RPBE run on YOs2B2(001) slab (I4/mmm) (remark: on (001), nearest to B) finished: DFT-RPBE N2 dissociation barrier relative to the adsorbed molecule = 2.03 eV, dissociative adsorption barrier of gas-phase N2 (RPBE) = 1.62 eV, N2 dissociation TS energy (RPBE) = 1.62 eV
RPBE run on Sc3Pt7Si4(112) slab (C2/m) (remark: on (112), next to Pt, Sc and Si) finished: DFT-RPBE N2 dissociation barrier relative to the adsorbed molecule = 2.41 eV, dissociative adsorption barrier of gas-phase N2 (RPBE) = 2.21 eV, final-state energy E_FS for N2 dissociation (adjacent fragments, RPBE) = 0.60 eV, N2 dissociation TS energy (RPBE) = 2.21 eV
RPBE run on Fe8Ga (C2/m), (010) surface (remark: on (010), next to Fe) finished: DFT-RPBE N2 dissociation barrier relative to the adsorbed molecule = 1.13 eV, dissociative adsorption barrier of gas-phase N2 (RPBE) = 0.66 eV, final-state energy E_FS for N2 dissociation (adjacent fragments, RPBE) = -1.55 eV, N2 dissociation TS energy (RPBE) = 0.66 eV
RPBE run on La4GaTe3(10-1) slab (P2/c) (remark: on (10−1), next to Ga and La) finished: DFT-RPBE N2 dissociation barrier relative to the adsorbed molecule = 0.77 eV, final-state energy E_FS for N2 dissociation (adjacent fragments, RPBE) = -2.19 eV
RPBE run on Zr3Ru4Bi(001) slab (P4/mmm) (remark: on (001), next to Ru and Zr) finished: DFT-RPBE N2 dissociation barrier relative to the adsorbed molecule = 1.11 eV, dissociative adsorption barrier of gas-phase N2 (RPBE) = 0.52 eV, final-state energy E_FS for N2 dissociation (adjacent fragments, RPBE) = -0.76 eV, N2 dissociation TS energy (RPBE) = 0.52 eV
RPBE run on Sc2Ni2In (Immm), (112) surface (remark: on (112), next to Ni and Sc) finished: DFT-RPBE N2 dissociation barrier relative to the adsorbed molecule = 0.68 eV, dissociative adsorption barrier of gas-phase N2 (RPBE) = 0.39 eV, final-state energy E_FS for N2 dissociation (adjacent fragments, RPBE) = -1.71 eV, N2 dissociation TS energy (RPBE) = 0.39 eV
RPBE run on Sc3Hf3Ru8Bi2(110) slab (Pm-3m) (remark: on the ScHfRu2 side of (110), next to Hf, Ru and Sc) finished: DFT-RPBE N2 dissociation barrier relative to the adsorbed molecule = 1.34 eV, N2 dissociation TS energy (RPBE) = 0.06 eV, final-state energy E_FS for N2 dissociation (adjacent fragments, RPBE) = -1.35 eV
RPBE run on Lu6Y6Ni2CuGa3Ge6(101) slab (Pm) (remark: on the second side of (101), next to Lu and Ni) finished: DFT-RPBE N2 dissociation barrier relative to the adsorbed molecule = 0.52 eV
RPBE run on Li4BaZn(010) slab (Pmmm) (remark: on the LiBa side of (010), next to Ba and Li) finished: DFT-RPBE N2 dissociation barrier relative to the adsorbed molecule = 1.05 eV, N2 dissociation TS energy (RPBE) = -0.27 eV, final-state energy E_FS for N2 dissociation (adjacent fragments, RPBE) = -1.25 eV